Compound & Space group & Functional & Result \\
\hline
tetragonal CsPbBr$_{3}$ & P4/mbm & r2SCAN+rVV10 shifted to the HSE06 gap & static refractive index n(0) 2.05; optical dielectric constant 4.20; optical constant n at 589 nm 2.20; long-wavelength birefringence 0.052; birefringence at 589 nm 0.109; direct absorption onset at α = 1 μm⁻¹ 2.50 eV \\
Rb2PtF4 & P4/mmm & r2SCAN shifted to the HSE06 gap & static refractive index n(0) 1.55; optical dielectric constant 2.41; optical constant n at 589 nm 1.57; long-wavelength birefringence 0.049; birefringence at 589 nm 0.062; Abbe value 45 \\
F10K5Li2Pr & Pnma & r2SCAN shifted to the HSE06 gap & static refractive index n(0) 1.43; optical dielectric constant 2.06; optical constant n at 589 nm 1.44; long-wavelength birefringence 0.002; birefringence at 589 nm 0.002; Abbe value 100 \\
monoclinic Ba$_{2}$EuNbO$_{6}$ & C2/c & r2SCAN shifted to the HSE06 gap & static refractive index n(0) 1.97; optical dielectric constant 3.89; optical constant n at 589 nm 2.01; long-wavelength birefringence 0.011; birefringence at 589 nm 0.012; Abbe value 34 \\
monoclinic CsLiOsH$_{6}$ & Cm & r2SCAN shifted to the HSE06 gap & static refractive index n(0) 1.94; optical dielectric constant 3.78; optical constant n at 589 nm 2.04; long-wavelength birefringence 0.188; birefringence at 589 nm 0.322; direct absorption onset at α = 1 μm⁻¹ 3.00 eV \\
orthorhombic BaTaN$_{2}$ & Cmce & r2SCAN shifted to the HSE06 gap & static refractive index n(0) 4.30; optical dielectric constant 18.5; optical constant n at 589 nm 1.83; long-wavelength birefringence 2.782; birefringence at 589 nm 1.530; direct absorption onset at α = 1 μm⁻¹ 0.58 eV \\
FeTaO4 & Pnc2 & r2SCAN+U shifted to the HSE06 gap & static refractive index n(0) 2.25; optical dielectric constant 5.04; optical constant n at 589 nm 2.33; long-wavelength birefringence 0.093; birefringence at 589 nm 0.100; Abbe value 19 \\
monoclinic RbLuBeF$_{6}$ & P2$_{1}$/m & r2SCAN shifted to the HSE06 gap & static refractive index n(0) 1.46; optical dielectric constant 2.14; optical constant n at 589 nm 1.47; long-wavelength birefringence 0.012; birefringence at 589 nm 0.012; Abbe value 120 \\
C18H8Ag3N3O3 & C2/c & r2SCAN+rVV10 shifted to the HSE06 gap & static refractive index n(0) 1.98; optical dielectric constant 3.93; optical constant n at 589 nm 2.10; long-wavelength birefringence 0.513; birefringence at 589 nm 0.623; Abbe value 9.9 \\
monoclinic Rb$_{2}$NpSe$_{3}$ & C2/m & r2SCAN+rVV10 shifted to the HSE06 gap & static refractive index n(0) 2.22; optical dielectric constant 4.93; optical constant n at 589 nm 2.43; long-wavelength birefringence 0.146; birefringence at 589 nm 0.281; direct absorption onset at α = 1 μm⁻¹ 2.36 eV \\
triclinic KPH$_{2}$Cl$_{8}$ & P$\bar{1}$ & r2SCAN+rVV10 shifted to the HSE06 gap & static refractive index n(0) 1.76; optical dielectric constant 3.10; optical constant n at 589 nm 1.79; long-wavelength birefringence 0.064; birefringence at 589 nm 0.066; Abbe value 31 \\
LiTlZrSe3 & P21/m & r2SCAN+rVV10 shifted to the HSE06 gap & static refractive index n(0) 2.91; optical dielectric constant 8.49; optical constant n at 589 nm 3.69; long-wavelength birefringence 0.223; birefringence at 589 nm 1.227; direct absorption onset at α = 1 μm⁻¹ 1.71 eV \\